Simulation summary

| formula | functional | remark | result | expt. |
|---|---|---|---|---|
| Ge(110) [Fd-3m]/GaAs(110) [F-43m] interface | DFT-HSE06 | this method missed its lab check | conduction band lineup (Ge measured from GaAs) -0.03 eV | the interface of Ge with GaAs: conduction band offset 0.268 eV (GaAs's edge is the higher, 300 K) |
| CuGaSe2(110) [I-42d]/AlP(110) [F-43m] interface | r2SCAN+rVV10 | this method missed its lab check | conduction band lineup (CuGaSe2 measured from AlP) -0.40 eV | - |
| GaSb(110) [F-43m]/ZnTe(110) [F-43m] interface | r2SCAN+rVV10 with HSE06 band edges | this method missed its lab check | conduction band lineup (GaSb measured from ZnTe) -0.63 eV | the interface of GaSb with ZnTe: conduction band offset 1.25 eV (in size, crystalline ZnTe on GaSb(110), photoemission) |
| GaAs(110) [F-43m]/ZnSe(110) [F-43m] interface | r2SCAN+rVV10 | this method missed its lab check | conduction band lineup (GaAs measured from ZnSe) 0.01 eV | the interface of GaAs with ZnSe: conduction band offset 0.05 eV (in size, crystalline ZnSe on GaAs(100), photoemission) |
| BeTe(110) [F-43m]/Ge(110) [Fd-3m] interface | r2SCAN+rVV10 | this method missed its lab check | conduction band lineup (BeTe measured from Ge) 0.76 eV | - |
| CuGaTe2(110) [I-42d]/CdSe(110) [F-43m] interface | r2SCAN+rVV10 with HSE06 band edges | this method missed its lab check | conduction band lineup (CuGaTe2 measured from CdSe) 0.88 eV | - |
| BeTe(110) [F-43m]/GaAs(110) [F-43m] interface | DFT-HSE06 | this method missed its lab check | conduction band lineup (BeTe measured from GaAs) 0.84 eV | - |
| ZnTe(110) [F-43m]/CuGaTe2(110) [I-42d] interface | DFT-HSE06 | this method missed its lab check | conduction band lineup (ZnTe measured from CuGaTe2) 0.40 eV | - |